tetragonal VIr$_{2}$Rh (space group P4/mmm), -2% (110) biaxial strain by r2SCAN+SOC => density of states within about 0.2 eV of the Fermi level 0.477 states/eV per atom, mean Fermi velocity 5.204 10⁵ m/s, energy relative to the unstrained cell 25.30 meV/atom, mean in-plane stress, positive in tension -15.31 GPa
orthorhombic Ti$_{3}$HfC$_{3}$N (space group Amm2) by AM05 => density of states within about 0.2 eV of the Fermi level 0.232 states/eV per atom
tetragonal Y$_{2}$NiMg (space group P4/mmm), with the lattice vectors of Y$_{2}$NiZn by GGA-PBEsol => density of states within about 0.2 eV of the Fermi level 0.693 states/eV per atom, Drude plasma energy (mean over directions) 4.086 eV, Drude plasma energy (in the basal plane) 4.323 eV, Drude plasma energy (along c) 3.566 eV, resistivity times mean free path, ρλ (mean over directions) 13.71 10⁻¹⁶ Ω m², resistivity times mean free path, ρλ (in the basal plane) 12.27 10⁻¹⁶ Ω m²
NbMoAl6 (space group P4/mmm) by SOGGA => density of states within about 0.2 eV of the Fermi level 0.494 states/eV per atom
CuPd2Al4 (space group Cmmm) by HSE => density of states within about 0.2 eV of the Fermi level 0.221 states/eV per atom
tetragonal Ru$_{2}$CuAl (space group P4/mmm), with the lattice vectors of Pt$_{2}$CuAl by r²SCAN => density of states within about 0.2 eV of the Fermi level 0.999 states/eV per atom, mean Fermi velocity 3.549 10⁵ m/s
cubic Co$_{2}$LiSn (space group Fm$\bar{3}$m) by GGA-PBEsol => density of states within about 0.2 eV of the Fermi level 0.795 states/eV per atom, mean Fermi velocity 3.044 10⁵ m/s, shear modulus (Hill average) 73.31 GPa, Young's modulus (Hill average) 187.8 GPa, elastic constant C11 203.3 GPa, elastic constant C12 112.2 GPa
tetragonal W$_{2}$TiC$_{3}$ (space group I4/mmm) by r²SCAN => density of states within about 0.2 eV of the Fermi level 0.387 states/eV per atom
B19 MoRh (space group Pmma), +4.5% shear strain between [100] and [001] by r2SCAN+D3(BJ)-ATM => density of states within about 0.2 eV of the Fermi level 0.707 states/eV per atom, mean Fermi velocity 5.201 10⁵ m/s, energy relative to the unstrained cell 10.25 meV/atom, shear stress 5.073 GPa
TaPd2 (space group Immm), +1.2% biaxial strain in the (001) plane by GGA-PBEsol (remark: doubtful: the average over energy may be far from the value at the Fermi level itself, and can even change the other way) => density of states within about 0.2 eV of the Fermi level 0.597 states/eV per atom
tetragonal Ta$_{2}$Co (space group I4/mcm), (110)-plane biaxial strain: +2%, cell clamped out of plane by GGA-PBEsol (remark: doubtful: the average over energy may be far from the value at the Fermi level itself, and can even change the other way) => density of states within about 0.2 eV of the Fermi level 0.901 states/eV per atom
trigonal Mo$_{6}$Sn$_{2}$O (space group P$\bar{3}$m1) by r²SCAN => density of states within about 0.2 eV of the Fermi level 0.603 states/eV per atom